compound  symmetry  case  functional  result
tetragonal strontium silver gold germanide SrAgAuGe2  I-4m2  -  DFT-HSE06  volume 21.5 Å³ per atom
trigonal PbCd2STe2  P3m1  on the lattice of Cd2HgSTe2  DFT-HSE06  calculated smallest direct gap 1.650 eV